Computed values

Ca₂MgPd₄Sb₃ (P4̄m2, #115) by r²SCAN → atomic volume 22 Å³ per atom
HoSCl (Pmmn, #59) by r²SCAN+rVV10 → atomic volume 26 Å³ per atom